Computed values

DFT-LDA run on monoclinic Bi₂ScYO₈ (P2) (remark: doubtful: it includes the strain energy of another functional's geometry) finished: formation energy referenced to the P2/c phases of YBiO₄ and ScBiO₄ = 31.77 meV per atom